Simulation summary

MgSrBaS₂I₂ (I4mm); MS2; mixing energy relative to Ba₂MgS₂I₂ and Sr₂MgS₂I₂ in the I4/mmm structure 1.034 meV per atom